## Ti-Nb-Pt compound TiNbPt2 [P4/mmm, no. 123]
r2SCAN results
avg. Bader vol. (Ti): 9.8 Å³
avg. Bader vol. (Nb): 13.3 Å³
avg. Bader vol. (Pt): 20.0 Å³

## ordered SnTe0.5S0.5 [Pmc21, no. 26]
r2SCAN+rVV10 results
band gap pressure coefficient: -136 meV/GPa
calculated volume deformation potential of the band gap a_V: 3.79 eV
calculated logarithmic volume derivative of the minimum direct bandgap: 1.89 eV
inverse volume compressibility: 27.8 GPa

## Ta-V-Cr compound Ta2V3Cr [R-3m, no. 166]
r2SCAN results
remark: metallic, and in good metals electrons carry most of the heat
B/G: 2.62
v_l: 5.62 km s⁻¹
transverse speed of sound: 2.83 km s⁻¹
average sound velocity: 3.17 km s⁻¹
θ_Debye: 386 K
glass limit of κ_lat: 1.0 W/m-K

## iron nickel germanide (Fe12NiGe3) [Pm-3m, no. 221]
r2SCAN results
Fe 3d PDOS at E_F (states/eV/Fe atom): 0.67
Ni 3d PDOS at E_F (states/eV/Ni atom): 0.37
Ge 4s PDOS at E_F (states/eV/Ge atom): 0.046
Ge 4p PDOS at E_F (states/eV/Ge atom): 0.25

## Hf4Ti2C3S3 [C2/c]
r2SCAN results
occupied S 3p band centre relative to E_F: -5.40 eV

## vanadium sulfide (V9S8) [P1, no. 1]
r2SCAN results
elastic constant C24: 8.1 GPa
elastic constant C25: -2.5 GPa
elastic constant C26: -2.0 GPa
elastic constant C34: -4.7 GPa
elastic constant C35: -6.1 GPa
elastic constant C36: -2.5 GPa

## strontium manganese titanium oxide (Sr3Mn2TiO9) [P-3m1, no. 164]
r2SCAN+U results
average partial charge on strontium by Bader partitioning: 1.62 e
average partial charge on manganese by Bader partitioning: 2.03 e
average partial charge on titanium by Bader partitioning: 2.35 e
average partial charge on oxygen by Bader partitioning: -1.25 e

## Ca2(O2)F2 [C2/m, no. 12]
r2SCAN results
elastic constant C46: 4.4 GPa

## platinum gold arsenide (Pt3AuAs8) [R-3, no. 148]
r2SCAN results
elastic constant C11: 225 GPa
elastic constant C12: 84.6 GPa
elastic constant C13: 96.0 GPa
elastic constant C33: 226 GPa
elastic constant C44: 89.2 GPa
elastic constant C14: 25.4 GPa

## CaMgCd4 [C2/m]
r2SCAN results
plasma energy: 6.29 eV
rms band velocity at the Fermi level: 9.61 ×10⁵ m/s
resistivity–mean free path product (ρλ): 12.4 ×10⁻¹⁶ Ω m²
ω_p,min: 6.17 eV
highest plasma frequency ω_p in any direction: 6.50 eV
product of resistivity and electron mean free path along the most favourable axis: 12.3 ×10⁻¹⁶ Ω m²

## bismuth antimonide (BiSb9) [Cm, no. 8], 121Sb Mössbauer spectrum
r2SCAN+rVV10 results
mean isomer shift δ with respect to InSb: -2.60 mm/s

## cesium lithium aluminum oxide (Cs2Li3AlO4) [Ibam, no. 72]
r2SCAN results
electric field gradient V_zz at Cs: -5.53 ×10²¹ V/m²
asymmetry parameter η of the Cs EFG tensor: 0.21
unsigned quadrupole coupling constant (QCC) of Cs: 0.458 MHz
Cs NQR frequency ν_NQR (highest line): 0.098 MHz
electric field gradient V_zz at Al: 2.52 ×10²¹ V/m²
asymmetry parameter η of the Al EFG tensor: 0.02

## yttrium zinc germanide (Y3Zn3Ge2) [Cmcm, no. 63]
r2SCAN results
4d-projected electron count per Y site in the occupied bands: 2.3
occupied Y 4d band centre relative to E_F: -2.01 eV
3d-projected electron count per Zn site in the occupied bands: 9.9
occupied Zn 3d band centre relative to E_F: -7.44 eV
4s-projected electron count per Ge site in the occupied bands: 1.5
occupied Ge 4s band centre relative to E_F: -8.91 eV

## Ca-Rh-Zn compound CaRhZn11 [C2/m, no. 12]
r2SCAN results
reflectance at 450 nm: 61 %
reflectance at 550 nm: 65 %
reflectance at 633 nm: 69 %
reflectance at 650 nm: 70 %

## Ti8FeNi3 [P4/mmm]
r2SCAN results
ε_2^inter(0.5 eV): 61
ε_2^inter(0.75 eV): 48
ε_2^inter(1 eV): 36
ε_2^inter(1.25 eV): 38
ε_2^inter(1.5 eV): 33
ε_2^inter(2 eV): 26

## europium nickel arsenide (EuNi5As3) [Cmcm, no. 63]
r2SCAN results
average partial charge on europium by Bader partitioning: 1.39 e
average partial charge on nickel by Bader partitioning: 0.03 e
average partial charge on arsenic by Bader partitioning: -0.51 e